Calculated properties

thermal ALD of ScSi on Sc/Si-terminated ScSi(010) (axes c < a < b) from ScCp2Cl, then SiCl4, then H2, doses: 10 Pa for 2 s then 100 Pa for 10 s then 100 Pa for 10 s, with 5 s purges / a mean-field microkinetic model on optB88-vdW//rev-vdW-DF2 (worse than guessing on published processes) (remark: this model missed its lab check; the model has no silicide that is richer in Si; the model has no sink for the precursor's carbon, so any that stays limits growth; some by-products' volatility is assumed; saturation is unsure, as dense layers rebuild the surface; no growth of ScSi, with solid ScCl3 favoured; that may be false, as this functional puts deposition too far uphill) / net Sc atom uptake per ALD cycle at 100 °C 0.00 atoms/nm² / net Sc atom uptake per ALD cycle at 200 °C 0.00 atoms/nm² / net Sc atom uptake per ALD cycle at 300 °C 0.00 atoms/nm²
AB-type thermal ALD process for Al3Sc on Al3Sc(111) terminated by both Al and Sc atoms (A = Sc(Me-amd)3, B = AlH(CH3)2), doses: 10 Pa for 2 s then 100 Pa for 10 s, with 5 s purges, Me-amd: N,N'-dimethylacetamidinate / a mean-field microkinetic model on optB88-vdW//rev-vdW-DF2 (worse than guessing on published processes) (remark: this model missed its lab check; the precursor already loosens a ligand as it lands; the model has no sink for the precursor's carbon, so any that stays limits growth; saturation is unsure, as dense layers rebuild the surface; the cycles deposit an excess of the co-reactant's metal, with solid AlN favoured; the co-reactant alone keeps depositing its own metal) / net Sc atom uptake per ALD cycle at 200 °C 0.00 atoms/nm²